Computed values

Within r2SCAN+rVV10, CuAlTeS (I212121) is found to have a DOS effective mass of electrons mde of 0.26 m_0, a valence-band DOS effective mass of 1.09 m_0, a minimum energy separation to the next conduction band for states near the CBM of 1.45 eV, a minimum directional electron effective mass of 0.26 m_0, a maximum directional electron effective mass of 0.28 m_0 and a splitting between the spin-up and spin-down conduction band minima of 0.00 eV.
trigonal Pb3TeSe2 (#164) was studied in r2SCAN, where its DOS effective mass of electrons mde equals 0.36 m_0, its valence-band DOS effective mass equals 0.35 m_0, its averaged hole mass from the r2SCAN meta-GGA equals 0.16 m_0, its minimum energy separation to the next conduction band for states near the CBM equals 0.94 eV, its minimum directional electron effective mass equals 0.16 m_0 and its maximum directional electron effective mass equals 0.18 m_0.
monoclinic Bi2In4S9 (#11) was studied in a calculation of effective masses (r2SCAN on HSE06+D3's structure, without spin-orbit coupling), where its DOS effective mass of electrons mde equals 0.76 m_0, its valence-band DOS effective mass equals 3.07 m_0, its average effective mass of holes equals 1.68 m_0, its minimum energy separation to the next conduction band for states near the CBM equals 0.06 eV, its minimum directional electron effective mass equals 0.25 m_0 and its r²SCAN conduction-band effective mass in the heavy-mass direction equals 0.94 m_0.
Within r2SCAN+rVV10, tetragonal CZTS (#121) is found to have a DOS effective mass of electrons mde of 0.11 m_0, a valence-band DOS effective mass of 1.53 m_0, a minimum energy separation to the next conduction band for states near the CBM of 1.62 eV, a minimum directional electron effective mass of 0.13 m_0, a maximum directional electron effective mass of 0.14 m_0 and a splitting between the spin-up and spin-down conduction band minima of 0.00 eV.
orthorhombic Ca2InAsN4 (#31) was studied in a calculation of effective masses (r2SCAN on HSE06's structure, without spin-orbit coupling), where its DOS effective mass of electrons mde equals 0.25 m_0, its valence-band DOS effective mass equals 6.10 m_0, its average effective mass of holes equals 3.86 m_0, its minimum energy separation to the next conduction band for states near the CBM equals 1.63 eV, its minimum directional electron effective mass equals 0.16 m_0 and its maximum directional electron effective mass equals 0.33 m_0.
cubic Ho2Mn2O7 (#227) was studied in r2SCAN+rVV10, where its DOS effective mass of electrons mde equals 1.10 m_0, its valence-band DOS effective mass equals 4.26 m_0, its minimum energy separation to the next conduction band for states near the CBM equals 0.00 eV, its minimum directional electron effective mass equals 1.11 m_0, its maximum directional electron effective mass equals 1.11 m_0 and its splitting between the spin-up and spin-down conduction band minima equals 0.54 eV.
Within r2SCAN+rVV10, without spin-orbit coupling, at 300 K, triclinic Sr3Ga3N5 (#2) is found to have a DOS effective mass of electrons mde of 0.23 m_0 and a valence-band DOS effective mass of 2.22 m_0.
Within r2SCAN+rVV10, without spin-orbit coupling, at 300 K, RbY2AgS4 (Cmcm) is found to have a DOS effective mass of electrons mde of 1.45 m_0 and a valence-band DOS effective mass of 1.19 m_0.
Within r2SCAN+rVV10, orthorhombic BeSiN2 (Pna21) is found to have a DOS effective mass of electrons mde of 0.78 m_0, a valence-band DOS effective mass of 2.49 m_0, a minimum energy separation to the next conduction band for states near the CBM of 0.22 eV, a minimum directional electron effective mass of 0.36 m_0, a maximum directional electron effective mass of 0.59 m_0 and a splitting between the spin-up and spin-down conduction band minima of 0.00 eV.
K2PbBe2F8 (R-3m) was studied in r2SCAN+rVV10, where its DOS effective mass of electrons mde equals 2.95 m_0, its valence-band DOS effective mass equals 15.41 m_0, its minimum energy separation to the next conduction band for states near the CBM equals 0.93 eV, its minimum directional electron effective mass equals 1.17 m_0, its maximum directional electron effective mass equals 2.19 m_0 and its splitting between the spin-up and spin-down conduction band minima equals 0.00 eV.
trigonal silver aluminium sulfide (#156) was studied in r2SCAN, where its DOS effective mass of electrons mde equals 0.30 m_0, its valence-band DOS effective mass equals 3.64 m_0, its minimum energy separation to the next conduction band for states near the CBM equals 2.93 eV, its minimum directional electron effective mass equals 0.19 m_0, its maximum directional electron effective mass equals 0.33 m_0 and its splitting between the spin-up and spin-down conduction band minima equals 0.00 eV.
Within r2SCAN+rVV10, tetragonal dicalcium magnesium disilicate (#113) is found to have a DOS effective mass of electrons mde of 0.50 m_0, a valence-band DOS effective mass of 7.51 m_0, a minimum energy separation to the next conduction band for states near the CBM of 1.43 eV, a minimum directional electron effective mass of 0.49 m_0, a maximum directional electron effective mass of 0.55 m_0 and a splitting between the spin-up and spin-down conduction band minima of 0.00 eV.
monoclinic ZnZrNb2O8 (#3) was studied in r2SCAN+rVV10, where its DOS effective mass of electrons mde equals 4.81 m_0, its valence-band DOS effective mass equals 5.41 m_0, its minimum energy separation to the next conduction band for states near the CBM equals 0.09 eV, its minimum directional electron effective mass equals 1.79 m_0, its maximum directional electron effective mass equals 5.38 m_0 and its splitting between the spin-up and spin-down conduction band minima equals 0.00 eV.
orthorhombic BaY2S4 (#62) was studied in r2SCAN, where its DOS effective mass of electrons mde equals 0.61 m_0, its valence-band DOS effective mass equals 1.44 m_0, its minimum energy separation to the next conduction band for states near the CBM equals 0.25 eV, its minimum directional electron effective mass equals 0.32 m_0, its maximum directional electron effective mass equals 1.11 m_0 and its splitting between the spin-up and spin-down conduction band minima equals 0.00 eV.
grossite calcium dialuminate was studied in a calculation of effective masses (r2SCAN on HSE06's structure, without spin-orbit coupling), where its DOS effective mass of electrons mde equals 0.44 m_0, its valence-band DOS effective mass equals 4.82 m_0, its average effective mass of holes equals 2.07 m_0, its minimum energy separation to the next conduction band for states near the CBM equals 2.31 eV, its minimum directional electron effective mass equals 0.43 m_0 and its maximum directional electron effective mass equals 0.45 m_0.
Within r2SCAN, scheelite-type hafnium germanate is found to have a DOS effective mass of electrons mde of 2.55 m_0, a valence-band DOS effective mass of 9.83 m_0, a minimum energy separation to the next conduction band for states near the CBM of 0.63 eV, a minimum directional electron effective mass of 0.68 m_0, a maximum directional electron effective mass of 2.21 m_0 and a splitting between the spin-up and spin-down conduction band minima of 0.00 eV.
rhombohedral RaTiO3 (#160) was studied in r2SCAN+rVV10, where its DOS effective mass of electrons mde equals 5.73 m_0, its valence-band DOS effective mass equals 8.61 m_0, its minimum energy separation to the next conduction band for states near the CBM equals 0.00 eV, its minimum directional electron effective mass equals 1.95 m_0, its maximum directional electron effective mass equals 2.69 m_0 and its splitting between the spin-up and spin-down conduction band minima equals 0.00 eV.
monoclinic NaBiO2 (#15) was studied in r2SCAN, where its DOS effective mass of electrons mde equals 0.45 m_0, its valence-band DOS effective mass equals 1.08 m_0, its minimum energy separation to the next conduction band for states near the CBM equals 1.54 eV, its minimum directional electron effective mass equals 0.28 m_0, its maximum directional electron effective mass equals 0.85 m_0 and its splitting between the spin-up and spin-down conduction band minima equals 0.00 eV.
Within r2SCAN+rVV10, ordered inverse spinel zinc orthostannate (#91) is found to have a DOS effective mass of electrons mde of 0.24 m_0, a valence-band DOS effective mass of 10.38 m_0, a minimum energy separation to the next conduction band for states near the CBM of 2.94 eV, a minimum directional electron effective mass of 0.25 m_0, a maximum directional electron effective mass of 0.25 m_0 and a splitting between the spin-up and spin-down conduction band minima of 0.00 eV. In the lab, Zn2SnO4 (Fd-3m) shows an electron mass of 0.23 m_e.
Within r2SCAN+rVV10, tetragonal Sr2Cu2CoO2Se2 (#139) is found to have a DOS effective mass of electrons mde of 0.82 m_0, a valence-band DOS effective mass of 4.73 m_0, a minimum energy separation to the next conduction band for states near the CBM of 0.05 eV, a minimum directional electron effective mass of 1.14 m_0, a maximum directional electron effective mass of 1.65 m_0 and a splitting between the spin-up and spin-down conduction band minima of 0.00 eV.
cubic potassium fluorosilicate (#225) was studied in r2SCAN+rVV10, where its DOS effective mass of electrons mde equals 0.56 m_0, its valence-band DOS effective mass equals 22.45 m_0, its minimum energy separation to the next conduction band for states near the CBM equals 2.49 eV, its minimum directional electron effective mass equals 0.56 m_0, its maximum directional electron effective mass equals 0.56 m_0 and its splitting between the spin-up and spin-down conduction band minima equals 0.00 eV.
Within r2SCAN, LiNbO2 (P63/mmc) is found to have a DOS effective mass of electrons mde of 5.53 m_0, a valence-band DOS effective mass of 0.81 m_0, a minimum energy separation to the next conduction band for states near the CBM of 0.00 eV, a minimum directional electron effective mass of 2.08 m_0, a maximum directional electron effective mass of 6.85 m_0 and a splitting between the spin-up and spin-down conduction band minima of 0.00 eV.
Within r2SCAN+rVV10, rhombohedral GdBN2 (#167) is found to have a DOS effective mass of electrons mde of 0.43 m_0, a valence-band DOS effective mass of 2.50 m_0, a minimum energy separation to the next conduction band for states near the CBM of 0.16 eV, a minimum directional electron effective mass of 0.53 m_0, a maximum directional electron effective mass of 0.72 m_0 and a splitting between the spin-up and spin-down conduction band minima of 0.16 eV.
tetragonal MgSnP2 (#122) was studied in r2SCAN, without spin-orbit coupling, at 300 K, where its DOS effective mass of electrons mde equals 0.18 m_0 and its valence-band DOS effective mass equals 0.80 m_0.
Mg2ZnS3 (Cc) was studied in r2SCAN+rVV10, without spin-orbit coupling, at 300 K, where its DOS effective mass of electrons mde equals 0.26 m_0 and its valence-band DOS effective mass equals 3.23 m_0.
monoclinic Al2Ge2O7 (#15) was studied in r2SCAN+rVV10, where its DOS effective mass of electrons mde equals 0.40 m_0, its valence-band DOS effective mass equals 7.94 m_0, its minimum energy separation to the next conduction band for states near the CBM equals 1.87 eV, its minimum directional electron effective mass equals 0.39 m_0, its maximum directional electron effective mass equals 0.43 m_0 and its splitting between the spin-up and spin-down conduction band minima equals 0.00 eV.
Within r2SCAN, without spin-orbit coupling, at 300 K, orthorhombic CuCdAlS3 (#20) is found to have a DOS effective mass of electrons mde of 0.22 m_0 and a valence-band DOS effective mass of 5.57 m_0.
Within r2SCAN+rVV10, without spin-orbit coupling, at 300 K, luzonite Ga3AlAs4 is found to have a DOS effective mass of electrons mde of 0.12 m_0 and a valence-band DOS effective mass of 1.44 m_0.
Within r2SCAN+rVV10, tetragonal TiSn2O4 (#135) is found to have a DOS effective mass of electrons mde of 1.93 m_0, a valence-band DOS effective mass of 2.75 m_0, a minimum energy separation to the next conduction band for states near the CBM of 0.03 eV, a minimum directional electron effective mass of 1.08 m_0, a maximum directional electron effective mass of 3.70 m_0 and a splitting between the spin-up and spin-down conduction band minima of 0.00 eV.
trigonal barium antimonate (#162) was studied in r2SCAN, without spin-orbit coupling, at 300 K, where its DOS effective mass of electrons mde equals 0.45 m_0 and its valence-band DOS effective mass equals 15.45 m_0.
Within r2SCAN+U, without spin-orbit coupling, at 300 K, NdFeO3 (Pnma) is found to have a DOS effective mass of electrons mde of 4.07 m_0 and a valence-band DOS effective mass of 2.02 m_0.
monoclinic TlTaO3 (#12) was studied in a calculation of effective masses (r2SCAN on HSE06's structure, without spin-orbit coupling), where its DOS effective mass of electrons mde equals 0.96 m_0, its valence-band DOS effective mass equals 2.65 m_0, its average effective mass of holes equals 2.33 m_0, its minimum energy separation to the next conduction band for states near the CBM equals 0.60 eV, its minimum directional electron effective mass equals 0.55 m_0 and its maximum directional electron effective mass equals 1.46 m_0.